1. gaseous Sb(vinyl)Cl2, name: dichloro(vinyl)antimony: r2SCAN-D4//ωB97X-D3(BJ) (remark: not checked against measurements) vertical ionization energy 9.41 eV, adiabatic ionization energy 9.08 eV, vertical electron affinity 0.34 eV, adiabatic electron affinity 1.84 eV, anion vertical detachment energy 3.21 eV
2. gaseous AlCl2(NEt2), name: dichloro(diethylamido)aluminium: B2GP-PLYP-D3(BJ)//ωB97X-D3(BJ) vertical ionization energy 8.65 eV
3. gaseous PEt3, name: triethylphosphine: ωB97M-V//ωB97X-D3(BJ) vertical ionization energy 8.26 eV
4. gaseous TiCl3(NEtMe), name: trichloro(ethylmethylamido)titanium: r2SCAN-D4//ωB97X-D3(BJ) (remark: not checked against measurements) vertical ionization energy 8.96 eV, vertical electron affinity 1.18 eV, adiabatic electron affinity 1.75 eV, anion vertical detachment energy 2.04 eV
5. gaseous La(SiH3)Cl2, name: dichloro(silyl)lanthanum: PBE0-D3(BJ)//ωB97X-D3(BJ) (remark: not checked against measurements) vertical ionization energy 8.37 eV, adiabatic ionization energy 7.53 eV, vertical electron affinity 1.44 eV, adiabatic electron affinity 1.58 eV, anion vertical detachment energy 1.70 eV
6. gaseous Si(nPr)(OMe)3, name: trimethoxy(propyl)silane: PBE0-D3(BJ)//ωB97X-D3(BJ) (remark: not checked against measurements) vertical ionization energy 9.48 eV, adiabatic ionization energy 8.74 eV
7. gaseous MnCl(CO)5, name: pentacarbonylchloromanganese: ωB97M-V//ωB97X-D3(BJ) (remark: not checked against measurements; the double hybrid and the other functionals disagree) vertical ionization energy 8.75 eV, vertical electron affinity 0.25 eV
8. gaseous Bi(vinyl), name: vinylbismuth: ωB97M-V//ωB97X-D3(BJ) (remark: not checked against measurements) vertical ionization energy 7.45 eV, adiabatic ionization energy 7.43 eV, vertical electron affinity 1.12 eV, adiabatic electron affinity 1.19 eV, anion vertical detachment energy 1.18 eV